Computed values

At the HSE06 hybrid DFT level, TcAlSi (P4/nmm) shows a theoretical direct band gap of 1.65 eV and a theoretical Eg^SOC of 1.36 eV. According to HSE06 hybrid DFT, trigonal SnScRbBr6 (P312, No. 149) has a theoretical direct band gap of 3.63 eV, a theoretical Eg^SOC of 3.50 eV and a theoretical smallest same-k valence-to-conduction gap with SOC of 3.52 eV. According to HSE06 hybrid DFT, rhombohedral NpTl3Sb3Se8 (R-3m, No. 166) has a theoretical direct band gap of 0.52 eV. At the HSE06 hybrid DFT level, orthorhombic ordered K0.5Na0.5AgI2 (I222, No. 23) shows a theoretical direct band gap of 3.45 eV, a theoretical Eg^SOC of 2.49 eV and a theoretical smallest same-k valence-to-conduction gap with SOC of 3.38 eV. At the HSE06 hybrid DFT level, monoclinic FrSeO2F (P21/m, No. 11) shows a theoretical direct band gap of 5.06 eV, a theoretical Eg^SOC of 5.02 eV and a theoretical smallest same-k valence-to-conduction gap with SOC of 5.02 eV. According to HSE06 hybrid DFT, triclinic C10H8Cl4N2Zn (P-1, No. 2) has a theoretical direct band gap of 4.49 eV and a theoretical Eg^SOC of 4.49 eV. At the HSE06 hybrid DFT level, tetragonal Mn5Sr5O13 (P4/m, No. 83) shows a theoretical direct band gap of 2.03 eV. According to HSE06 hybrid DFT, C15H14Cl2N2O2 (P-1) has a theoretical direct band gap of 4.32 eV and a theoretical Eg^SOC of 4.20 eV.